r2SCAN+rVV10 gives ReTe₂ [#160] (under 1.5 GPa pressure) a density of states at the Fermi level of 0.736 states/eV per atom and a mean Fermi velocity of 2.728 10⁵ m/s.
DFT (LDA) gives IrSe₂ [#164] (ε_biax = +2.4% in the (0001) plane) a density of states at the Fermi level of 0.628 states/eV per atom, a mean Fermi velocity of 4.104 10⁵ m/s, an energy relative to the unstrained cell of 14.28 meV/atom and a mean in-plane stress, positive in tension of 4.951 GPa.
DFT-PBE gives a sheet of MnFeP2Te6 (remark: doubtful) a density of states at the Fermi level of 0.490 states/eV per atom, a spin polarisation near the Fermi level of -46.01 % and a largest spin moment on one atom of 3.229 μB.
DFT (LDA) gives MnPdPtNi [Pmmm] a density of states at the Fermi level of 1.011 states/eV per atom, a mean Fermi velocity of 3.033 10⁵ m/s, a spin polarisation near the Fermi level of -4.19 % and a largest spin moment on one atom of 3.478 μB.